Simulation summary

With DFT (LDA), we obtain for an NbOI2-type monolayer of NbOI2 (at +2% strain along the metal-oxygen chain axis with the other axis held, relaxed from a polar start) (remark: not checked against measurements) a lattice constant along the metal-oxygen chain axis of 3.910 Å, a lattice constant along the halogen-bridged axis of 7.402 Å, a height difference h between the uppermost and lowermost atomic planes of 4.52 angstrom, a metal dimerization (long minus short metal-metal distance across the halogen bridges) of 1.223 Å, an in-plane P_2D of 125 pC/m and a mean effective charge of a metal cation over its polar off-centre shift of 9.7 e. Calculations on a monolayer of NbOBr$_{2}$ isostructural with NbOI$_{2}$ (subjected to +2% biaxial strain, after structural optimization of a polar input geometry) with r²SCAN+rVV10 (remark: not checked against measurements) yield a lattice constant along the metal-oxygen chain axis of 3.947 Å, a lattice constant along the halogen-bridged axis of 7.139 Å, a height difference h between the uppermost and lowermost atomic planes of 4.17 angstrom, a metal dimerization (long minus short metal-metal distance across the halogen bridges) of 1.044 Å, an in-plane P_2D of 183 pC/m and a mean effective charge of a metal cation over its polar off-centre shift of 9.1 e.